First-principles data

crystal; symmetry; case; theory; remark; result
titanium carbide (Ti2C); No. 141; P incorporated on the C sublattice, 1 in every 8 substituted; MGGAC; -; near-Fermi-level density of states (DOS, window half-width ≈ 0.4 eV) 0.567 states/eV per atom
Ag6Cu; R-3; neutral Ne interstitial, 28-atom cell, Cu-rich; r2SCAN+D3(BJ)-ATM; doubtful: it includes the strain energy of another functional's geometry; formation energy 3.8 eV